Calculations on Co3Rh5 in P63/mmc with r²SCAN yield a ΔE_f of 0.05 eV per atom.
Calculations on GeMo2N4 in I-4m2 with r²SCAN yield a ΔE_f of -0.34 eV per atom.
With r²SCAN+rVV10, we obtain for TiTaBi2 in P2_1/m a ΔE_f of 0.04 eV per atom.
With r²SCAN, we obtain for Zn3TiO5 in Pmn2_1 a D_calc of 5.41 g/cm^3, a decomposition energy (negative if stable) of 30 meV atom⁻¹ and a cohesive energy E_c of 4.77 eV per atom.
With r²SCAN, we obtain for MnRhGa2 in P4/mmm a ΔE_f of -0.43 eV per atom.
Calculations on Li3O in R-3 with r²SCAN yield a net magnetic moment μ of 0.00 μ_B/atom.
With r²SCAN, we obtain for ZrWO4 in P-42_1m a D_calc of 7.79 g/cm^3, a decomposition energy (negative if stable) of 65 meV atom⁻¹, a cohesive energy E_c of 7.03 eV per atom and a N(E_F) of 0.06 per eV per atom.
With r²SCAN+rVV10, we obtain for the Cs2TiS3(001) surface in Cmcm a surface energy per unit area of 0.33 J/m2.
With r²SCAN, we obtain for Sc4Fe7Si6 in Im-3m a ΔE_f of -0.46 eV per atom.
With r²SCAN, we obtain for YPO4 in Cmcm an electronic part of the relative permittivity at the r²SCAN level of 2.90.
Calculations on Sn2(PO4)Cl in Ama2 with r²SCAN+rVV10 yield a calculated E_g^dir of 2.95 eV.
With HSE06, we obtain for MgMnTe2 in P3m1 a calculated E_g^dir of 2.86 eV.
With r²SCAN, we obtain for Na2SnOsO6 in C2/m (remark: the magnetic order is undecided) a net magnetic moment μ of 0.05 μ_B/atom.
With r²SCAN+rVV10, we obtain for Sr3SnSe4 in Pm-3m a K_0 of 49 GPa.
With r²SCAN, we obtain for KLiMn5Cu2As5 in P4/nmm a modulus of elasticity in shear of 20 GPa and an E of 51 GPa.
Calculations on Ba3Nb2O8 in C2/m with r²SCAN yield a net magnetic moment μ of 0.00 μ_B/atom.